Compound  Space group  Functional  Effective mass of electrons [m₀]
Pb2SiS4  Ama2  DFT (r2SCAN)  0.95